Computed values

Y$_3$CCl$_3$ (I4$_1$32, no. 214) | r2SCAN | formation energy: -1.83 eV per atom
intermetallic Ba$_3$ScBi$_3$ (C2/m, no. 12) | r2SCANh | formation energy: -1.14 eV per atom
MgCoAlO$_4$ (magnesium cobalt aluminum oxide) (Imma, no. 74) | r2SCAN+U | formation energy: -2.56 eV per atom
Ta3V2SiC (Fd-3m) | PBEsol | formation energy: -0.52 eV per atom
gamma-lithium beryllium silicate | r2SCAN | formation energy: -2.82 eV per atom
Ir$_4$Ge$_5$Te$_3$ (P1, no. 1) | r2SCAN+rVV10 | formation energy: -0.35 eV per atom
intermetallic LiLaSn (F$\bar{4}$3m, no. 216) | r2SCAN | formation energy: -0.63 eV per atom
AgScSe2 (R-3m) | r2SCAN+rVV10 | formation energy: -1.25 eV per atom
Tb$_{12}$P$_3$Se$_{10}$ (R$\bar{3}$m, no. 166) | r2SCAN | formation energy: -2.07 eV per atom
SnGeTeS (R3m, no. 160) | r2SCAN+rVV10 | formation energy: -0.22 eV per atom
Ba$_8$MnGe (barium manganese germanide) (P4/nmm, no. 129) | r2SCAN | formation energy: -0.16 eV per atom
Mo$_2$Tc$_5$Ge$_2$ (molybdenum technetium germanide) (P3m1, no. 156) | r2SCAN | formation energy: -0.07 eV per atom
ScOs$_3$C (scandium osmium carbide) (Pm$\bar{3}$m, no. 221) | r2SCAN | formation energy: -0.05 eV per atom
InBi$_2$K$_2$RbS$_6$ (P$\bar{3}$m1, no. 164) | r2SCAN+rVV10 | formation energy: -1.00 eV per atom
Al$_3$ZnGeN$_5$ (P2$_1$, no. 4) | r2SCAN | formation energy: -1.11 eV per atom
MgTa3N4 (P-3m1) | r2SCAN | formation energy: -1.22 eV per atom